TaMoSi (space group P-62m) by OFR2 -> ΔH$_{f}$ -0.52 eV/atom
RbNa2P (space group Pmmn) by DFT-PBEsol -> cell volume per atom 29.3 Å³ per atom